{"compound": "Mg3Sn2Te5", "space_group": "C2/m", "method": "PBEsol", "formation energy [eV/atom]": -0.59}
{"compound": "CrB-type TaB", "method": "AM05", "density of states within about 0.2 eV of the Fermi level [states/eV per atom]": 0.213, "mean Fermi velocity [10⁵ m/s]": 6.543}